pre-reactive complex for the protonolysis reaction WO2(NH2)Cl + NH3 → WO2(NH2)2 + HCl in the gas phase, singlet by ωB97X-D3(BJ) => W–Cl separation for the bond that undergoes scission in the reaction 2.36 Å, Mayer bond order (MBO) of the W–Cl bond cleaved during the reaction 0.91, H–N separation for the bond that undergoes scission in the reaction 1.02 Å, Mayer bond order (MBO) of the H–N bond cleaved during the reaction 0.97, W–N distance (bond formed in the reaction) 2.33 Å, Mayer bond index of the W-N bond that the reaction creates 0.39
the reactant complex of the gas-phase abstraction WCl5 + GeH3 → WCl4 + GeH3Cl, triplet by ωB97X-D3(BJ) => W–Cl separation for the bond that undergoes scission in the reaction 2.33 Å, Mayer bond order (MBO) of the W–Cl bond cleaved during the reaction 1.02, Ge–Cl distance (bond formed in the reaction) 3.28 Å, Mayer bond index of the Ge-Cl bond that the reaction creates 0.06
the gas-phase protolysis WOCl4 + CH3C(O)OH → WO(CH3C(O)O)Cl3 + HCl by ωB97X-D3(BJ) => first reactant's reacting W–Cl bond length 2.28 Å, Mayer bond order in reactant 1 of the W–Cl bond involved in the reaction 1.10, net charge on the W atom in reactant 1 by Hirshfeld partitioning 0.69 e, H–O bond length (reacting bond, second reactant) 0.97 Å, MBO of the reacting H–O bond in reactant 2 0.95